First-principles data

Within PET-OMat-S (machine-learned potential), Cs2V2Br5Cl [Amm2] (remark: not the ground state) is found to have an average volume per atom of 33.6 Å³/atom.